Sb₇As (Fmm2, #42) | revTPSS (remark: doubtful: it includes the strain energy of another functional's geometry) | alloy formation energy referenced to the Imma phases of antimony and arsenic: 7.505 meV/atom
SbAs (antimony arsenide) (Imm2, #44) | DFT (LDA) (remark: doubtful: it includes the strain energy of another functional's geometry) | alloy formation energy referenced to the Imma phases of antimony and arsenic: -14.02 meV/atom